DFT results

With GGA-PBEsol, we obtain for B₄NPAs₂ (space group P4̄m2, No. 115) a median energy of the optical transitions of 6.060 eV.
With r²SCAN, we obtain for Ag2Al (space group Cmmm) (-1% uniaxial strain along [010]) a density of states within about 0.2 eV of the Fermi level of 0.246 states/eV per atom, an energy relative to the unstrained cell of 0.560 meV/atom and a uniaxial stress, positive in tension of -0.910 GPa.
With vdW-DF-cx, we obtain for Al₅PAs₄ (space group R3̄m, No. 166) a density of states within about 0.2 eV of the Fermi level of 0.347 states/eV per atom.
Calculations on RuNi₂Al₃ (space group P3̄m1, No. 164) (biaxially strained by -0.75% in the (112̄0) plane) with GGA-PBEsol yield a density of states within about 0.2 eV of the Fermi level of 0.503 states/eV per atom, an energy relative to the unstrained cell of 1.493 meV/atom and a mean in-plane stress, positive in tension of -2.704 GPa.
Calculations on stannite-type MgCu₂SnS₄ with WC yield an energy of formation of -0.63 eV/atom.
Calculations on CsRbSnI6 (space group P4/nmm) with GGA-PBEsol yield a density of 4.796 g/cm³, a mean distance to the nearest neighbour of 3.134 Å, a lattice constant a of 8.174 Å and a lattice constant c of 11.38 Å.
With PET-OMAD-S (machine-learned potential), we obtain for SnPtS2Te2 (space group Imm2) a bulk modulus of 33 GPa.
Calculations on K₂Ag₂TiS₄ (space group C2, No. 5) with MACE-MPA-0 (machine-learned potential) yield a volume of 27.5 Å³/atom.